Al2CTe [R3m], Cd substituting for Al (4-fold site), 1 in 32 by PBE (remark: doubtful: it includes the strain energy of another functional's geometry) => ΔE_sub 1.27 eV
S [#152], Sb on a lattice site, 1 of 27 replaced by PBE => ΔE_sub 0.46 eV
ordered HgS₀.₅Se₀.₅ [#156], substitutional Sb impurity at the S site (site 1 of 2), 1 of 8 replaced by PBEsol => ΔE_sub 1.27 eV
ordered Cd₀.₅Hg₀.₅Te [#156], substitutional In impurity at the Hg site, 1 of 9 replaced by PET-MAD-S 1.6 (machine-learned potential) => ΔE_sub -0.72 eV
Ta₂NbSi₆ [#21], substitutional Zr impurity at the Nb site, 1 of 4 replaced by PBEsol (remark: doubtful: it includes the strain energy of another functional's geometry) => ΔE_sub 0.06 eV
GeCS₄ [#82], substitutional Sb impurity at the Ge site, 1 of 5 replaced by r²SCAN+D3(BJ) (remark: doubtful: it includes the strain energy of another functional's geometry) => ΔE_sub 1.61 eV
wurtzite ZnS [#186], substitutional As impurity at the S site, 1 of 18 replaced by PBE => ΔE_sub 2.58 eV
Sc3GaN4 [R-3m], Ge substituting for Ga, 1 in 4 by PBE => ΔE_sub 0.98 eV
TiNiSi₂ [#123], substitutional vanadium impurity at the Ti site, 1 of 8 replaced by PBEsol => ΔE_sub 0.67 eV
ordered Sn₀.₅Ge₀.₃Si₀.₂ [#8], substitutional Al impurity at the Sn site (next to 4 Sn), 1 of 15 replaced by PBEsol => ΔE_sub 0.07 eV
TaWS₄ [#187], substitutional As impurity at the S site (next to 3 Ta), 1 of 16 replaced by PET-OMat-S (machine-learned potential) (remark: doubtful: it includes the strain energy of another functional's geometry) => ΔE_sub 2.18 eV
ordered Al₁.₅Ga₀.₅O₃ [#146], substitutional Zn impurity at the Ga site, 1 of 4 replaced by PBEsol => ΔE_sub 3.07 eV